r²SCAN gives a Ge dangling bond (backed by two Si and one Ge) near the interface of SiO2 on relaxed Si0.25Ge0.75(001) (1.4 Å into the Si0.25Ge0.75 from interface 1, total charge +1, reaction: Ge-H → bare Ge + H in a nearby bond) (remark: one path at one site in one model; the same calculation in HSE06 missed its lab check) an ETS (ref. neutral passivated site + h⁺ at the Si0.25Ge0.75 VBM) of 2.36 eV and a ΔEFS vs. neutral passivated site and a hole at the Si0.25Ge0.75 valence band maximum of 1.83 eV.